[PBEsol] Li₂NaF₃ (No. 11): theoretical density = 2.691 g/cc, mean distance to the closest neighbouring atom = 2.017 Å, cell parameter along the b axis = 2.957 Å, c = 7.315 Å, β angle of the conventional unit cell = 90.89 deg
[PBE] MnPr₂TbB₇ (No. 63): volume per atom = 12.5 Å³/atom